Calculated properties

HISS gives an O vacancy near the interface of amorphous HfO2 on amorphous InGaZnO4 (4.4 Å into the amorphous HfO2 from interface 2, at a site bonded to 3 Hf, Fermi level at the VBM of amorphous InGaZnO4, against O2 molecules) (remark: one site in one model; not converged with the cell's size; a lower structure may be missing; not checked against measurements) an E_form(q = +2) of -2.97 eV.
RPBE//rev-vdW-DF2 gives Si-terminated PtSi(011) slab (axes b < a < c) carrying adsorbed CH2CHCH (remark: the same calculation in rev-vdW-DF2 missed its lab check) a formation energy ΔEf with respect to gaseous CH4 and H2 of 2.74 eV.
scalar-relativistic PBE0 predicts that an isolated pair of neutral Cr and Sr atoms (lowest electronic state found, relative to the separate atoms) (remark: not checked against measurements) has an energy relative to the separated atoms at R = 2 Å of 2.908 eV, an energy relative to the separated atoms at R = 2.2 Å of 1.776 eV, an energy relative to the separated atoms at R = 2.4 Å of 0.810 eV, an energy relative to the separated atoms at R = 2.6 Å of 0.197 eV and an energy relative to the separated atoms at R = 2.8 Å of -0.167 eV.
RPBE//rev-vdW-DF2 predicts that adsorbed CHCCHCHCHO on Mo(110) (remark: the same calculation in rev-vdW-DF2 missed its lab check on binding energies) has a harmonic Gibbs free energy of adsorption at 10 Pa and 200 °C of -2.84 eV, a harmonic Gibbs free energy of adsorption at 10 Pa and 300 °C of -2.50 eV and a harmonic Gibbs free energy of adsorption at 10 Pa and 400 °C of -2.17 eV.
r2SCAN gives near-interface O vacancy in Al2O3/GaN(0001) (interface 1, GaN (0001) (Ga face)/amorphous Al2O3, d = 2.7 Å into the Al2O3, site bonded to 3 Al atoms) (remark: one site in one model; shallow levels aren't counted; includes a wider rearrangement of the stack; a lower structure may be missing) a lowest-energy charge state over the entire GaN bandgap of 2 e.
RPBE ΔSCF on r2SCAN+rVV10 geometries predicts that a Si atom (in SiH; bonded to H, and to 3 Ir of the surface) of reacted SiH3 (split into SiH (on Ir) and 2 × H (on Ir)) on clean Ir(111) surface (adsorbate coverage of 0.98 per nm²) (remark: not checked against measurements; other products may be lower) has a Si 2p3/2 BE shift from Si with 4 bonded H neighbors in SiH4 vapor (WF of the adsorbate-free surface added) of -1.95 eV.
HSE06 gives SrPtSb [P-6m2] (r2SCAN structure) (remark: without dispersion, so weakly bound layers or chains may lie too far apart) a resistivity–mean free path product for transport along a, constant-λ approximation of 13.6 ×10⁻¹⁶ Ω m², a product of bulk resistivity and electron mean free path for current along c, with constant mean free path of 27.4 ×10⁻¹⁶ Ω m² and a resistivity scaling figure of merit ρλ (constant-λ approximation, from orientation-averaged σ) of 16.3 ×10⁻¹⁶ Ω m².
a collision-limit estimate on r2SCAN-D4//PBE0-D3(BJ) with Lindemann falloff predicts that the gas-phase reaction Zr(N(CH3)2)3Cp → Zr(N(CH3)2)2(CH3N)Cp + CH3 (remark: not checked against measurements) has a lg(k_upper / s⁻¹) at 300 °C, 100 Pa of N2 of -7.3.
r2SCAN+rVV10 predicts that the reaction Ru(chd)(CO)2* + H2 → Ru(chd)(CO)2(H2) (which leaves the surface) on amorphous SiO2 with 4.1 OH per nm², carrying the product of Ru(chd)(CO)3 → Ru(chd)(CO)2* + CO (simulation cell cross-section 1.45 nm²) (remark: not checked against measurements; a higher saddle may lie on the way; one patch of a glass that a learned potential made; the precursor's own reaction is doubtful; the slab has a lower form) has a transition-state energy relative to the adsorbed state of 0.18 eV, a TS energy relative to separated reactants of 0.17 eV and a largest step barrier relative to a minimum on the path of 0.24 eV.
r2SCAN-D4//PBE0-D3(BJ) gives the gas-phase reaction MgEt2 → MgHEt + C2H4 (remark: not checked against measurements) a HTS − H_reactants at 298 K, single step of 114.6 kJ/mol.
rev-vdW-DF2//r2SCAN+rVV10 gives the ligand transfer F* + Al(CH3)3 → CH3* + AlF(CH3)2, which hands CH3 to a top Hf atom (originally bonded to 6 F) on (100) facet of HfF4 (1.52 nm^2 surface supercell) (remark: r2SCAN+rVV10 missed its lab check on barriers; a higher saddle may lie on the way) an intrinsic barrier from the adsorbed state of 0.16 eV, a TS energy relative to separated reactants of -1.00 eV, a reverse barrier from the adsorbed products of 0.38 eV and an effective activation energy Ea,eff (largest uphill climb from any state to a later one, desorption included) of 1.58 eV.
LAK + defect scattering theory gives chlorine in an interstitial position (Cl_i) in ZrAl [Cmcm] (remark: not checked against measurements) an average residual resistivity per at.% over crystal directions, dilute limit of 27.0 μΩ cm per at.%.
r2SCAN-D4//ωB97X-D3(BJ) predicts that the gas-phase ion-pair formation e⁻ + MoO2EtCl → MoO2Et⁺ + Cl⁻ + e⁻ (remark: not checked against measurements) has a thermodynamic threshold (T = 0 K) of 9.01 eV.
PBE0-D3(BJ)//ωB97X-D3(BJ) gives the gas-phase dissociative ionization e⁻ + GaMe2I → GaMeI⁺ + CH3 + 2 e⁻ (remark: not checked against measurements) a thermodynamic threshold (T = 0 K) of 9.75 eV.
HSE06-D3(BJ)//r2SCAN+rVV10 gives the reaction BH3(g) + H* → BH2* + H2(g) (exchange with a surface group; the two bonds swap partners) at a surface Si atom at a step's edge on H-covered Si(001)-2×1 with unrebonded SB steps (4.73 nm² cell) (remark: not checked against measurements; a higher saddle may lie on the way; the saddle covers only a later part of the step) a forward reaction barrier from the adsorbed state of 0.92 eV, a transition state energy with respect to the isolated reactants of 0.01 eV and a reverse barrier from the adsorbed products of 0.12 eV.
r2SCAN+rVV10 gives the polar Pca2₁ phase of HfO2 with 18.8 cat.% Ce (stress-free, single Hf26Ce6O64 special quasirandom structure, collective polarization reversal through the nonpolar tetragonal intermediate) a VTS per cation of 34.48 Å^3 and a calculated band gap (at the transition state) of 2.40 eV.